First-principles data

compound	theory	remark	activation energy relative to the separately adsorbed reactants [eV]
the reaction CH3CH2OH* + Cl* → CH3CH2O* + HCl* on Ir(111)	r²SCAN+rVV10//rev-vdW-DF2	the same calculation in rev-vdW-DF2 missed its lab check	1.52